Computed values

MS-PBEl predicts that KCu4S3 (P4/mmm) (+2% biaxial strain in the (001) plane) has a near-Fermi-level density of states (DOS, window half-width ≈ 0.2 eV) of 0.508 states/eV per atom.